At the r2SCAN+U level, BiFe3O6 [Pna2_1] shows a theoretical minimum direct band gap of 2.42 eV.

According to r2SCAN+rVV10, the (02-21) surface of Mo2MnIr9 [R-3m] has a surface energy σ of 3.18 J/m².

According to DFT-PBEsol, CrMn4C3 [Cmcm] has a V/N of 8.6 A^3/atom.

At the DFT (r2SCAN) level, Ca3RuO5 [Pmma] shows a formation enthalpy of -2.50 eV/atom.

At the hybrid DFT (HSE06) level, Sr2HfGeO6 [I4_122] shows a theoretical electronic band gap of 4.42 eV.

According to r2SCAN+U, ZrV2O6 [Aea2] has a formation enthalpy of -2.91 eV/atom.

According to r2SCAN+U, HfV2O5 [R-3m] has a largest atom-resolved magnetic moment of 1.55 μB, a saturation magnetisation μ_0M_s of 0.00 T and an energy advantage of parallel spin alignment over the best alternative arrangement of -6 meV per magnetic atom.

According to r2SCAN+rVV10, CoNb4SiTe4 [Ibam] has a V/N of 23.3 A^3/atom.